DFT results

When Mn13Fe3 (space group Amm2, No. 38) is calculated with r²SCAN+DMFT at 600 K with a fixed double counting, paramagnetic, with an assumed rate for phonons, the DMFT resistivity at 600 K is 105 micro-ohm cm and the paramagnetic-state thermoelectric power at 600 K from dynamical mean-field theory is -4 μV K⁻¹. We ran r²SCAN+DMFT at 600 K with a fixed double counting, paramagnetic, with an assumed rate for phonons on D019 Fe3Sn (space group P63/mmc) and found that its DMFT resistivity at 600 K is 134 micro-ohm cm and its DMFT Seebeck coefficient at 600 K is -8 μV K⁻¹. When Mn2Co3Si (space group Cmmm) is calculated with r²SCAN+DMFT at 600 K with a fixed double counting, paramagnetic, with an assumed rate for phonons, the DMFT resistivity at 600 K is 189 micro-ohm cm and the DMFT Seebeck coefficient at 600 K is -3 μV K⁻¹. We ran r²SCAN+DMFT at 600 K with a fixed double counting, paramagnetic, with an assumed rate for phonons on V3Mn3Si2 (space group R32, No. 155) (remark: with mostly assumed scattering) and found that its DMFT resistivity at 600 K is 47 micro-ohm cm and its DMFT Seebeck coefficient at 600 K is -3.3 μV K⁻¹. When Ba2Ru3O10 (space group C2/m, No. 12) is calculated with r²SCAN+DMFT at 600 K, paramagnetic, with an assumed rate for phonons, the DMFT resistivity at 600 K is 260 micro-ohm cm. We ran r²SCAN+DMFT at 600 K with a fixed double counting, paramagnetic, with an assumed rate for phonons on Fe8Al2Si (space group C2/m, No. 12) and found that its DMFT resistivity at 600 K is 155 micro-ohm cm and its paramagnetic-state thermoelectric power at 600 K from dynamical mean-field theory is -10 μV K⁻¹. We ran r²SCAN+DMFT at 600 K with a fixed double counting, paramagnetic, with an assumed rate for phonons on Lu3Mn3Ga2Si (space group P-62m, No. 189) and found that its DMFT resistivity at 600 K is 278 micro-ohm cm and its DMFT Seebeck coefficient at 600 K is -2.9 μV K⁻¹. We ran r²SCAN+DMFT at 600 K with a fixed double counting, paramagnetic, with an assumed rate for phonons on MnOs (space group Pmma) (remark: with mostly assumed scattering) and found that its DMFT resistivity at 600 K is 22.8 micro-ohm cm. We ran r²SCAN+DMFT at 600 K with a fixed double counting, paramagnetic, with an assumed rate for phonons on Heusler Co2VGa and found that its DMFT resistivity at 600 K is 151 micro-ohm cm. When TiFeNi6 (space group Fm-3m) (double counting: fixed, bands: r2scan, kelvin: 600) is calculated with r²SCAN+DMFT at 600 K with a fixed double counting, paramagnetic, with an assumed rate for phonons, the DMFT resistivity at 600 K is 151 micro-ohm cm. We ran r²SCAN+DMFT at 600 K with a fixed double counting, paramagnetic, with an assumed rate for phonons on mu-Nb6Fe7 (space group R-3m) and found that its DMFT resistivity at 600 K is 72 micro-ohm cm. We ran r²SCAN+DMFT at 600 K with a fixed double counting, paramagnetic, with an assumed rate for phonons on Fe4AlGe (space group P3m1, No. 156) (double counting: fixed, bands: r2scan, kelvin: 600) and found that its DMFT resistivity at 600 K is 179 micro-ohm cm and its DMFT Seebeck coefficient at 600 K is 13.2 μV K⁻¹. We ran r²SCAN+DMFT at 600 K with a fixed double counting, paramagnetic, with an assumed rate for phonons on Fe3Co4Ge2 (space group P-3m1, No. 164) and found that its DMFT resistivity at 600 K is 148 micro-ohm cm and its paramagnetic-state thermoelectric power at 600 K from dynamical mean-field theory is -11 μV K⁻¹. We ran r²SCAN+DMFT at 600 K with a fixed double counting, paramagnetic, with an assumed rate for phonons on Fe2Ga3Ge (space group Fd-3m, No. 227) (remark: with mostly assumed scattering) and found that its DMFT resistivity at 600 K is 136 micro-ohm cm and its DMFT Seebeck coefficient at 600 K is -4.5 μV K⁻¹. We ran r²SCAN+DMFT at 600 K, paramagnetic, with an assumed rate for phonons on Sc2Ti2N3 (space group C2/m, No. 12) (remark: with mostly assumed scattering) and found that its DMFT resistivity at 600 K is 93 micro-ohm cm and its DMFT Seebeck coefficient at 600 K is 0.8 μV K⁻¹. When Mn5Fe3 (space group Cmmm, No. 65) is calculated with r²SCAN+DMFT at 600 K with a fixed double counting, paramagnetic, with an assumed rate for phonons, the DMFT resistivity at 600 K is 63.2 micro-ohm cm and the paramagnetic-state thermoelectric power at 600 K from dynamical mean-field theory is -1 μV K⁻¹. When La4Re6O19 (space group I23, No. 197) is calculated with r²SCAN+DMFT at 600 K, paramagnetic, with an assumed rate for phonons (remark: with mostly assumed scattering), the DMFT resistivity at 600 K is 519 micro-ohm cm and the DMFT Seebeck coefficient at 600 K is 2.7 μV K⁻¹. When Tc7Ni9 (space group I4/mmm, No. 139) is calculated with r²SCAN+DMFT at 600 K with a fixed double counting, paramagnetic, with an assumed rate for phonons (remark: with mostly assumed scattering), the DMFT resistivity at 600 K is 28 micro-ohm cm and the DMFT Seebeck coefficient at 600 K is -6.6 μV K⁻¹. We ran r²SCAN+DMFT at 600 K with a fixed double counting, paramagnetic, with an assumed rate for phonons on ErFe4Al8 (space group I4/mmm, No. 139) and found that its DMFT resistivity at 600 K is 107 micro-ohm cm. We ran r²SCAN+DMFT at 600 K with a fixed double counting, paramagnetic, with an assumed rate for phonons on Co2Ge (space group Pnma, No. 62) (remark: with mostly assumed scattering) and found that its DMFT resistivity at 600 K is 108 micro-ohm cm. When Re3Ni4 (space group I4/mmm, No. 139) is calculated with r²SCAN+DMFT at 600 K with a fixed double counting, paramagnetic, with an assumed rate for phonons (remark: with mostly assumed scattering), the DMFT resistivity at 600 K is 19 micro-ohm cm and the DMFT Seebeck coefficient at 600 K is -18.6 μV K⁻¹. We ran r²SCAN+DMFT at 600 K, paramagnetic, with an assumed rate for phonons on Sr5Ti5O13 (space group P4/m, No. 83) (double counting: following, bands: r2scan, kelvin: 600) (remark: with mostly assumed scattering) and found that its DMFT resistivity at 600 K is 423 micro-ohm cm and its DMFT Seebeck coefficient at 600 K is -46.5 μV K⁻¹. When Y2Co3Ge5 (space group Ibam, No. 72) is calculated with r²SCAN+DMFT at 600 K with a fixed double counting, paramagnetic, with an assumed rate for phonons (remark: with mostly assumed scattering), the DMFT resistivity at 600 K is 86 micro-ohm cm and the paramagnetic-state thermoelectric power at 600 K from dynamical mean-field theory is -17 μV K⁻¹. We ran r²SCAN+DMFT at 600 K with a fixed double counting, paramagnetic, with an assumed rate for phonons on Fe6CoGe (space group R-3m, No. 166) and found that its DMFT resistivity at 600 K is 111 micro-ohm cm and its DMFT Seebeck coefficient at 600 K is 1.2 μV K⁻¹.